Simulation summary

Ba$_{3}$Sc$_{2}$Cu$_{2}$O$_{5}$S$_{2}$ (space group I4/mmm) by DFT (PBEsol) → θ$_{D}$ from the mean sound velocity 387.4 K
Pb2ZnSnSe4 (space group P2/m) by DFT (PBEsol) → θ$_{D}$ from the mean sound velocity 199.8 K
TiSi2O6 (space group C2) by r2SCAN meta-GGA → θ$_{D}$ from the mean sound velocity 414.1 K
Sr$_{2}$ScNbO$_{6}$ (space group C2/m) by DFT (PBEsol) → θ$_{D}$ from the mean sound velocity 518.4 K
Ga$_{3}$AlN$_{3}$P (space group P3m1) by DFT (PBEsol) → θ$_{D}$ from the mean sound velocity 531.9 K
Mg$_{2}$CdSnTe$_{4}$ (space group P2/m) by BEEF-vdW → θ$_{D}$ from the mean sound velocity 217.2 K
γ-molybdenum monocarbide by DFT (PBEsol) → θ$_{D}$ from the mean sound velocity 824.0 K [observed: MoC (phase not stated): Debye temperature 620 K]
CaPdCuZn (space group R3m) by DFT (PBEsol) → θ$_{D}$ from the mean sound velocity 266.6 K